First-principles data

At the DFT (r2SCAN) level, a dilute C solute on Si's site in TiGeSi [C2/c] shows a volume change ΔV of -6.0 Å³ per solute atom.